First-principles data

compound & space group & system & lab value & method & remark & result \\
\hline
B2 RuAl & - & neutral Ru-site vacancy, 32-atom cell & - & PBEsol & - & mean outward shift of the defect site's first shell of neighbours 0.001 Å; largest shift of a host atom 0.008 Å \\
InAl2P3 & P3m1 & (11-20) surface, 6.0 Å film & - & HSEsol & - & computed band gap 1.26 eV \\
GaAl$_2$AsSb$_2$ & Imm2 & - & - & PET-MAD-S 1.6 (machine-learned potential) & - & elastic Debye temperature 290.5 K \\
Li$_4$NI & R$\bar{3}$m & neutral Li-site vacancy (6-fold site), 24-atom cell & - & LDA & doubtful & net spin moment of the cell 1 μB \\
AgLiSe & F$\bar{4}$3m & - & - & PET-OMat-S (machine-learned potential) & - & volume 20.6 Å³ per atom \\
GeSi$_3$ & R3m & (11$\bar{2}$0)-oriented surface, 7.8 Å film, hydrogen-capped & - & HSE06@PBE & - & computed band gap 1.82 eV \\
anatase-type ZrO$_2$ & I4$_1$/amd & O-site N, 1 in 20 & ZrO2 (phase not stated): band gap 5.8 eV (gate oxide) & HSEsol & doubtful & computed widest gap near the Fermi level 2.489 eV \\
PaBr$_4$ & I4$_1$/amd & neutral Pa-site vacancy, 30-atom cell, Br-rich & - & MACE-MPA-0 (machine-learned potential) & - & formation energy -4.94 eV \\
sinoite (Si$_2$N$_2$O) & - & (110)-oriented surface, 9.4 Å film & - & PBE & doubtful: it includes the strain energy of another functional's geometry & surface energy 1.80 J/m² \\
HfZr$_2$N$_3$ & Immm & (001)-oriented surface, 14.4 Å film & - & optB86b-vdW & - & density of states within about 0.2 eV of the Fermi level 0.384 states/eV per atom \\
Ga$_3$AlN$_4$ & Cm & neutral H interstitial, 32-atom cell, from the pure elements & - & PBEsol & - & formation energy 2.93 eV \\
Hf$_2$S$_2$SeTe & P3m1 & Te-site Cl, 1 in 4 & - & SevenNet-0 (machine-learned potential) & doubtful: it includes the strain energy of another functional's geometry & substitution energy -1.31 eV \\
HfTiO$_4$ & Pmn2$_1$ & (100)-oriented surface, 7.8 Å film & - & PBEsol & doubtful: it includes the strain energy of another functional's geometry & surface energy 0.54 J/m² \\
Ge$_3$Sn$_3$N$_8$ & P$\bar{6}$ & - & - & PBEsol & - & electron effective mass 0.16 electron masses \\
hcp Cu & - & - & - & PBEsol & - & density of states within about 0.4 eV of the Fermi level 0.303 states/eV per atom \\
zinc-blende GaP & F-43m & (110) surface, 5.8 Å film & electron affinity 3.45 eV (single crystal, (110) face, cleaved surface, approximate preliminary value, photoemission) & PBE & - & electron affinity 4.90 eV \\
Pd$_2$AgSn$_2$ & P3m1 & - & - & PET-OMat-S (machine-learned potential) & - & bulk modulus 96 GPa \\
In$_2$TeSe & R3m & 2D form, 2 layers & - & PBE+D3 & doubtful & ionization energy 4.59 eV \\
3R-NbS2 & R3m & sheet, 5 layers & - & RPBE & - & density of states within about 0.2 eV of the Fermi level 0.865 states/eV per atom \\
La$_4$Se$_3$O$_4$ & Amm2 & neutral La-site vacancy (site 1 of 3), 33-atom cell, from the pure elements & - & MACE-MPA-0+D3(BJ) (machine-learned potential) & - & formation energy 9.05 eV \\
TlAlSe$_2$ & I4/mcm & - & - & PBEsol & - & computed band gap 0.29 eV \\
AuO$_2$ & I4$_1$/amd & (001)-oriented surface, 9.5 Å film & - & PBE & - & computed band gap 0.00 eV \\
monoclinic GeP & - & 2D form, 2 layers & - & r2SCAN & - & electron affinity 4.04 eV \\
germanane (GeH) & P$\bar{3}$m1 & - & - & r²SCAN+rVV10 & - & volume 17.0 Å³ per atom \\
Sr$_2$HfSnO$_6$ & I4/m & (100)-oriented surface, 5.8 Å film & - & PBE & - & mean distance to the nearest neighbour 2.099 Å; distance between the film's outermost nuclei 4.926 Å; shortest distance between two atoms 1.920 Å \\
Lu$_2$S$_3$ & R$\bar{3}$c & (0001)-oriented surface, 9.0 Å film & - & PBE & - & ionization energy 6.98 eV \\
SrCaCd4Sb4 & C2/m & - & - & PBE & - & density of states within about 0.4 eV of the Fermi level 0.048 states/eV per atom \\
SiSn & R$\bar{3}$m & (0001)-oriented surface, 13.7 Å film, hydrogen-capped & - & HSE06@PBE & - & ionization energy 4.83 eV \\
Ag$_5$Pb$_2$O$_6$ & P$\bar{3}$1m & neutral Ag-on-Pb antisite defect, 26-atom cell, from the pure elements & - & PBEsol & - & formation energy 2.87 eV \\
Co$_2$NiSi$_6$ & I4/mmm & (100)-oriented surface, 5.7 Å film & - & PBE & - & mean distance to the nearest neighbour 2.305 Å; distance between the film's outermost nuclei 3.795 Å; shortest distance between two atoms 2.284 Å \\
Au$_5$CuSn$_6$ & C2/m & - & - & PBEsol & - & lattice constant a 13.19 Å; lattice constant b 4.305 Å; lattice constant c 9.245 Å; density 11.14 g/cm³; mean distance to the nearest neighbour 2.736 Å; β of the conventional cell 91.64 ° \\
orthorhombic PtGe & - & (010)-oriented surface, 7.5 Å film & - & PBE & - & surface energy 1.12 J/m² \\